Computed values

| formula | symmetry | system | theory | remark | ⟨τ_ph-def⁻¹⟩ at 2 THz [ns⁻¹] | ⟨τ_ph-def⁻¹⟩ at 3 THz [ns⁻¹] | ⟨τ_ph-def⁻¹⟩ at 4 THz [ns⁻¹] | ⟨τ_ph-def⁻¹⟩ at 6 THz [ns⁻¹] | ⟨τ_ph-def⁻¹⟩ at 8 THz [ns⁻¹] | ⟨τ_ph-def⁻¹⟩ at 12 THz [ns⁻¹] |
|---|---|---|---|---|---|---|---|---|---|---|
| α-Al2O3 | R-3c | Ta on Al's site, charge +2, no free-carrier scattering, 1e20 defects/cm³ | HSE06 (partly with r2SCAN force constants) + T-matrix and Boltzmann transport | the same calculation in r2SCAN missed its lab check on dopants that give free carriers; the defect's scattering is probably a little low | 5.6 | 150 | 430 | 110 | 140 | 180 |